Computed values

iron (space group #225), (111)-oriented surface, thickness t = 9.8 Å | DFT (PBEsol) (remark: doubtful) | γ$_{surf}$: 3.13 J/m²; vs lab value: Fe (δ, Im-3m): mean surface energy 2.08 J/m² (at the melting point)
W$_2$MoGeSi$_5$ (space group #1), In dopant on a Ge site (In$_{Ge}$), sublattice concentration 1/4 | DFT (PBEsol) | DOS within ~0.4 eV of E$_F$: 0.175 states/eV per atom
In3P2As (space group Imm2), (100) surface, 6.3 Å film | DFT (LDA) | calculated E$_g$ (direct): 0.851 eV
HfZrSe$_4$ (space group #164), neutral Zr self-interstitial (Zr$_{i}$), 24-site supercell, all Δμ = 0 relative to the elemental phases | PET-OMat-S (machine-learned potential) (remark: doubtful: it includes the strain energy of another functional's geometry) | E$_f$: -1.24 eV
B$_2$SbAs (space group #115) | DFT (LDA) | bulk modulus B: 123 GPa
NaLiSi$_4$N$_6$ (space group #8) | r2SCAN+D3(BJ) | average volume per atom: 10.1 Å^3/atom
SnGe$_2$N$_4$ (space group #11), (010)-oriented surface, thickness t = 4.8 Å | SevenNet-l3i5 (machine-learned potential) | γ$_{surf}$: 1.71 J/m²
WSiC$_2$ (space group #156) | DFT (LDA) | DOS within ~0.4 eV of E$_F$: 0.297 states/eV per atom